Computed values

DFT-r2SCAN gives lithium iron hydride (Li₄FeH₆) (R3̄c, No. 167) a DOS effective mass m_d* of the conduction band of 2.4 m_e, a conduction-band effective DOS at 300 K of 9.4e+19 cm⁻³, an energy offset of the second conduction band from the first of 0.00 eV, a hole effective mass m_p* of 13 m_e, a density of states effective mass of holes of 18 m_e and an effective density of states at the valence band edge at 300 K of 1.9e+21 cm⁻³.
DFT-r2SCAN predicts that GePtTe (Pmn2₁, No. 31) has an interband contribution to ε_2 at 3 eV of 24 and an interband contribution to ε_2 at 5 eV of 9.5.
DFT-r2SCAN gives LaCoGa₄ intermetallic (Cmcm, No. 63) a ħω_p of 4.25 eV, a Fermi-surface rms average of v_F of 5.87 ×10⁵ m/s, a product of electrical resistivity ρ and carrier mean free path λ of 16.9 ×10⁻¹⁶ Ω m², a lowest free-carrier plasma energy of 2.67 eV, a ħω_p (max) of 5.37 eV and a ρλ product along the best axis of 10.3 ×10⁻¹⁶ Ω m².
DFT-r2SCAN gives La₂PdAl₇ intermetallic (P4̄m2, No. 115) a V/N of 20.7 Å³/atom.
r2SCAN+rVV10 predicts that Ag₂AsSnTe₄ (P2/m, No. 10) has a reflectance at 450 nm of 66 %, a reflectance at 550 nm of 66 %, a reflectance at 633 nm of 67 % and a reflectance at 650 nm of 66 %.
DFT-r2SCAN predicts that CeBeH5 (Imm2) has a g(E_F) of 0.071 per eV per atom.
r2SCAN + spin-orbit coupling predicts that BaHfS3 (Pm-3m) has a conduction-band spin-splitting constant α of 0.00 eV Å.
r2SCAN+rVV10 gives PTe₅Y₅ (C2/m, No. 12) a N(E_F) including spin-orbit coupling of 0.35 per eV per atom.
DFT-r2SCAN gives Ni₂PtAl₃ intermetallic (P3̄m1, No. 164) an optical absorption per unit volume of a small spherical particle in water between 400 and 700 nm of 21 μm²/μm³ and an optical absorption per unit volume of a small spherical particle in water between 700 and 1350 nm of 8.1 μm²/μm³.
DFT-r2SCAN predicts that Sr₂Pd₉Sn₄ intermetallic (P3̄m1, No. 164) has a N(E_F) including spin-orbit coupling of 0.45 per eV per atom.
DFT-r2SCAN predicts that CaYAu₂ intermetallic (P4/mmm, No. 123) has a shortest Ca–Au bond length of 3.11 Å and a shortest Y–Au bond length of 3.11 Å.
r2SCAN+U gives Mn₃O₁₂P₃Ra (Imma, No. 74) an E_form of -2.59 eV/atom.